Simulation summary

formula; functional; remark; energy change on adsorbing an isolated atom on the surface (negative if bound) [eV]
Mn_1 on Ir(100); GGA-PBEsol; the same calculation in r2SCAN+rVV10 missed its lab check on metal adatoms; -5.024